DFT results

Na2CdH4 in Fd-3m, element: H
functional: DFT-r2SCAN
average H binding energy: 0.33 eV per atom
volume change upon hydrogen uptake relative to the hydrogen-free structure: 9.3 %
energy of the fully H-extracted structure relative to competing phases: 219 meV atom⁻¹
hull distance of the fully H-depleted structure: 219 meV atom⁻¹

La4Al5Si3H4 in Pmm2, element: H
functional: DFT-PBE
average H binding energy: 0.14 eV per atom
volume change upon hydrogen uptake relative to the hydrogen-free structure: 0.3 %
energy of the fully H-extracted structure relative to competing phases: 6 meV atom⁻¹
magnitude of the volume change on inserting all its H: 0.3 %
avg. E_bind(H): 0.14 eV

MgRh3H in Pm-3m, element: H
functional: DFT-r2SCAN
average H binding energy: 0.44 eV per atom
volume change upon hydrogen uptake relative to the hydrogen-free structure: 4.6 %
energy of the fully H-extracted structure relative to competing phases: 71 meV atom⁻¹
magnitude of the volume change on inserting all its H: 4.6 %
avg. E_bind(H): 0.44 eV

MgNi3H in Pm-3m, element: H
functional: DFT-r2SCAN
average H binding energy: 0.43 eV per atom
volume change upon hydrogen uptake relative to the hydrogen-free structure: 3.6 %
energy of the fully H-extracted structure relative to competing phases: 98 meV atom⁻¹
magnitude of the volume change on inserting all its H: 3.6 %
avg. E_bind(H): 0.43 eV